With r²SCAN with HSE06's shift, we obtain for amorphous Zn-Ga-In-O (cation ratio Zn:Ga:In = 67:25:8) (remark: a learned potential made the glass) a refractive index n at λ = 633 nm of 2.010.
Calculations on amorphous Si-O-N (N/(N+O) = 0.17) with r²SCAN+rVV10 (remark: a learned potential made the glass) yield a gravimetric density of 2.413 g/cc, an elastic modulus of 99.0 GPa, an average coordination number of the cations of 3.98, a mean bond length of 1.646 Å and an energy of formation from the elements of -2.57 eV per atom.
Calculations on amorphous Hf-Zr-O-N (cation ratio Hf:Zr = 50:50, N/(N+O) = 0.25) with DFT (r2SCAN) (remark: a learned potential made the glass) yield a static dielectric constant of 25.3.
With DFT (r2SCAN), we obtain for amorphous SiNbTiOx (Si:Nb:Ti = 50:34:16) (remark: a learned potential made the glass) a static dielectric constant of 9.90.
Calculations on amorphous InAlSnOx (In:Al:Sn = 53:40:7) with DFT (r2SCAN) (remark: a learned potential made the glass) yield a static dielectric constant of 14.8.
With r²SCAN+rVV10, we obtain for amorphous Al50Hf33Y17 oxide (remark: a learned potential made the glass) a gravimetric density of 5.966 g/cc, an elastic modulus of 144 GPa, an average coordination number of the cations of 5.46, a mean bond length of 2.023 Å and an energy of formation from the elements of -3.52 eV per atom.
Calculations on amorphous Y-Si-Al-O-N (cation ratio Y:Si:Al = 55:38:7, N/(N+O) = 0.43) with r²SCAN+rVV10 (remark: a learned potential made the glass) yield a gravimetric density of 4.313 g/cc, an elastic modulus of 128 GPa, an average coordination number of the cations of 5.24, a mean bond length of 2.141 Å and an energy of formation from the elements of -2.63 eV per atom.
Calculations on amorphous TiAlHfOx (Ti:Al:Hf = 48:40:12) with DFT (r2SCAN) (remark: a learned potential made the glass) yield a static dielectric constant of 19.8.
With DFT (r2SCAN), we obtain for amorphous Si-Y-Ca-O-N (cation ratio Si:Y:Ca = 55:36:9, N/(N+O) = 0.53) (remark: a learned potential made the glass) a static dielectric constant of 13.2.
With DFT (r2SCAN), we obtain for amorphous Co–Si–P (67 at.% Co, 12 at.% Si and 21 at.% P) (remark: a learned potential made the glass) a gravimetric density of 7.494 g/cc, a mean coordination number of 11.5, a mean bond length of 2.466 Å and an energy of formation from the elements of -0.227 eV per atom.
With r²SCAN with HSE06's shift, we obtain for amorphous SiC (atomic ratio Si:C = 61:39, 2.637 g/cc) (remark: a learned potential made the glass; this method failed a lab check: refractive index) a refractive index n at λ = 633 nm of 3.307.
With r²SCAN with HSE06's shift, we obtain for amorphous As–Sb–Te (6 at.% As, 8 at.% Sb and 86 at.% Te) (remark: a learned potential made the glass) a refractive index n at λ = 1550 nm of 4.811.
Calculations on amorphous tantalum lanthanum oxide (La/(Ta+La) = 0.2) with r²SCAN with HSE06's shift (remark: a learned potential made the glass) yield a computed optical band gap (Tauc) of 4.80 eV and a refractive index n at λ = 633 nm of 2.093.
Calculations on amorphous Ge–As–Sb–Se (27 at.% Ge, 13 at.% As, 20 at.% Sb and 40 at.% Se) with DFT (r2SCAN) (remark: a learned potential made the glass) yield a static dielectric constant of 19.5.
With r²SCAN+rVV10, we obtain for amorphous Sn/Ga-doped In2O3 (17 cation % Sn and 6 cation % Ga) (remark: a learned potential made the glass) a gravimetric density of 6.805 g/cc, an elastic modulus of 108 GPa, an average coordination number of the cations of 5.67, a mean bond length of 2.134 Å and an energy of formation from the elements of -1.80 eV per atom.
With DFT (r2SCAN), we obtain for amorphous SnAlInOx (Sn:Al:In = 52:30:18) (remark: a learned potential made the glass) a static dielectric constant of 14.3.
With r²SCAN+rVV10, we obtain for amorphous Ge–Sb–Te (32 at.% Ge, 27 at.% Sb and 41 at.% Te) (remark: a learned potential made the glass) a gravimetric density of 5.661 g/cc, an elastic modulus of 28.4 GPa, a mean coordination number of 2.99, a mean bond length of 2.742 Å and an energy of formation from the elements of 0.0744 eV per atom.
With r²SCAN with HSE06's shift, we obtain for amorphous Ge–As–Se (5 at.% Ge, 8 at.% As and 87 at.% Se) (remark: a learned potential made the glass; this method failed a lab check: Tauc gap, between like materials) a computed optical band gap (Tauc) of 1.56 eV.
Calculations on amorphous Sn–Ge–Te–S (14 at.% Sn, 36 at.% Ge, 19 at.% Te and 31 at.% S) with r²SCAN with HSE06's shift (remark: a learned potential made the glass; this method failed a lab check: Tauc gap, between like materials) yield a computed optical band gap (Tauc) of 0.764 eV.
Calculations on amorphous SnSiInOx (Sn:Si:In = 62:29:9) with r²SCAN with HSE06's shift (remark: a learned potential made the glass) yield a computed optical band gap (Tauc) of 2.89 eV and a refractive index n at λ = 633 nm of 1.896.
With r²SCAN with HSE06's shift, we obtain for amorphous Si77N18B5 at 2.387 g/cm³ (remark: a learned potential made the glass; this method failed a lab check: refractive index) a refractive index n at λ = 633 nm of 3.839.
Calculations on amorphous In-Zn-O (cation ratio In:Zn = 67:33) with DFT (r2SCAN) (remark: a learned potential made the glass) yield a static dielectric constant of 15.2.
With r²SCAN+rVV10, we obtain for amorphous Si0.944B0.056:H (10 at.% H, 2.246 g/cc) (remark: a learned potential made the glass) an elastic modulus of 108 GPa, a mean bond length of 2.321 Å, an energy of formation from the elements of 0.256 eV per atom and a hydrostatic pressure of 0.93 GPa.
Calculations on amorphous Si81H7N7C5 at 2.258 g/cm³ with r²SCAN with HSE06's shift (remark: a learned potential made the glass; this method failed a lab check: refractive index) yield a refractive index n at λ = 633 nm of 3.906.
Calculations on amorphous In59Ga41 oxide with DFT (r2SCAN) (remark: a learned potential made the glass) yield a static dielectric constant of 16.2.
With r²SCAN+rVV10, we obtain for amorphous Sb–Te (15 at.% Sb and 85 at.% Te) (remark: a learned potential made the glass) an elastic modulus of 19.8 GPa and an energy of formation from the elements of 0.0806 eV per atom.
Calculations on amorphous In-Sn-Ga-O (cation ratio In:Sn:Ga = 47:39:14) with DFT (r2SCAN) (remark: a learned potential made the glass) yield a static dielectric constant of 14.3.
With DFT (r2SCAN), we obtain for amorphous Si69Al17Zr14 oxide (remark: a learned potential made the glass) a static dielectric constant of 5.56.
Calculations on amorphous Si-Al-O-N (cation ratio Si:Al = 79:21, N/(N+O) = 0.27) with DFT (r2SCAN) (remark: a learned potential made the glass) yield a static dielectric constant of 5.60.
Calculations on amorphous ZnSnGaInOx (Zn:Sn:Ga:In = 55:31:9:5) with r²SCAN with HSE06's shift (remark: a learned potential made the glass) yield a refractive index n at λ = 633 nm of 2.056.
With r²SCAN with HSE06's shift, we obtain for amorphous Hf69La31 oxynitride with 33% N (remark: a learned potential made the glass) a computed optical band gap (Tauc) of 3.60 eV and a refractive index n at λ = 633 nm of 2.299.
With r²SCAN+rVV10, we obtain for amorphous ZrAlHfSiOx (Zr:Al:Hf:Si = 32:29:25:14) (remark: a learned potential made the glass) a gravimetric density of 5.432 g/cc, an elastic modulus of 127 GPa, an average coordination number of the cations of 5.46, a mean bond length of 1.996 Å and an energy of formation from the elements of -3.44 eV per atom.